Calculated properties

SnO (Pmn2_1) / DFT (LDA) (remark: without LO-TO splitting) / ω_max(Γ): 480 cm-1
Pb2HfTiO6 (Pmm2) / DFT-PBEsol (remark: without LO-TO splitting) / ω_max(Γ): 721 cm-1
Sr2TiSnO6 (Fm-3m), fixed Sr2ZrSnO6 cell / DFT-PBEsol (remark: without LO-TO splitting) / ω_max(Γ): 712 cm-1
OsSb2 (Pnnm), uniaxially strained by +2% along [100] / PET-OMat-S (machine-learned potential) (remark: without LO-TO splitting) / ω_max(Γ): 222 cm-1
InGaN2 (P3m1), uniaxially strained by -1.5% along [11-20], zero transverse strain / GFN1-xTB (tight binding) (remark: without LO-TO splitting) / ω_max(Γ): 474 cm-1
TiCoSi (P-62m), +1% (0001) biaxial strain, out-of-plane dimension fixed / DFT-PBE (remark: without LO-TO splitting) / ω_max(Γ): 423 cm-1
rock-salt TiN (Fm-3m) / PET-OMAD-S (machine-learned potential) (remark: without LO-TO splitting) / ω_max(Γ): 534 cm-1
SrPbTiSnO6 (Pmm2) / DFT-r2SCAN (remark: without LO-TO splitting) / ω_max(Γ): 785 cm-1